Computed values

DFT (PBE) gives Ga$_{3}$LuO$_{6}$ in No. 8 a shortest Lu–X distance (X in the first shell) of 2.128 Å and a distance from Lu to its farthest first-shell neighbor of 2.247 Å.
DFT (PBEsol) predicts that NbTaScLuO$_{8}$ in No. 3 has a shortest Lu–X distance (X in the first shell) of 2.144 Å and a distance from Lu to its farthest first-shell neighbor of 2.287 Å.